{"formula": "NaCeBrCl₄", "sg": "C2/m", "xc": "r2SCAN+rVV10", "5d orbital population per Ce atom (occupied states)": 2.0, "4f orbital population per Ce atom (occupied states)": 1.0, "band center ε_4f − E_VBM of occupied Ce states [eV]": -0.84, "4p orbital population per Br atom (occupied states)": 5.2, "band center ε_4p − E_VBM of occupied Br states [eV]": -1.05, "3p orbital population per Cl atom (occupied states)": 5.4}
{"formula": "Hf₃Zn₂Ga₄", "sg": "C2/m", "xc": "r2SCAN meta-GGA", "5d orbital population per Hf atom (occupied states)": 3.3, "mean energy of the filled hafnium 5d states measured from the Fermi level [eV]": -2.66, "3d orbital population per Zn atom (occupied states)": 9.9, "mean energy of the filled zinc 3d states measured from the Fermi level [eV]": -8.11, "4s orbital population per Ga atom (occupied states)": 1.1, "mean energy of the filled gallium 4s states measured from the Fermi level [eV]": -7.82}
{"formula": "LaVS₃", "sg": "Pnma", "xc": "r2SCAN meta-GGA", "effective mass of holes in the b direction [m₀]": 1.6, "hole effective mass along [001] [m₀]": 2.4, "effective hole mass parallel to a [m₀]": 5.4}
{"formula": "Li₂TlCrBr₆", "sg": "R3", "xc": "HSE06 hybrid DFT", "theoretical energy band gap [eV]": 2.27}
{"formula": "RbOsV2O8", "sg": "C2/m", "xc": "r2SCAN meta-GGA", "shortest V–O bond length [Å]": 1.61, "shortest Os–O bond length [Å]": 1.91, "shortest Rb–O bond length [Å]": 2.99}
{"formula": "N₃S₃F₃", "sg": "R-3", "xc": "r2SCAN+rVV10", "average QTAIM atomic volume of N [Å³]": 15.9, "average QTAIM atomic volume of S [Å³]": 12.8, "average QTAIM atomic volume of F [Å³]": 15.3}
{"formula": "SrPb₂SnCl₈", "sg": "Pmmm", "xc": "r2SCAN+rVV10", "heat of formation [eV/atom]": -1.73}
{"formula": "MgTiPd₂Ga₂", "sg": "P-3m1", "xc": "r2SCAN meta-GGA", "Bader partial charge averaged over Mg sites [e]": 1.60, "Bader partial charge averaged over Ti sites [e]": 1.35, "Bader partial charge averaged over Pd sites [e]": -1.32, "Bader partial charge averaged over Ga sites [e]": -0.16}